{"compound": "zinc and hafnium co-doped Al0.67Sc0.33N, hexagonal BN-like polymorph with planarity enforced, 2.08% and 2.08% of cation sites respectively", "system": "cell and ions relaxed to zero stress, single Al30Sc16HfZnN48 SQS cell", "method": "r²SCAN+rVV10", "ECN of Hf": 4.9, "mean bond distance of Hf to its bonded neighbours [Å]": 2.090, "ECN of N": 4.5, "mean bond distance of N to its bonded neighbours [Å]": 2.019}
{"compound": "non-polar orthorhombic (Pbcn) HfO2 with N on 3.12% of the anion sites and compensating vacancies on 1.56% of the O sites", "system": "coherent with the polar phase's (111) plane at +2% biaxial strain, in its own energetically preferred orientation, Hf32O61N2 simulation cell", "method": "r²SCAN+rVV10", "ECN of Hf": 5.8, "mean bond distance of Hf to its bonded neighbours [Å]": 2.093, "ECN of O": 2.9, "mean bond distance of O to its bonded neighbours [Å]": 2.095, "ECN of N": 3.3, "mean bond distance of N to its bonded neighbours [Å]": 2.087}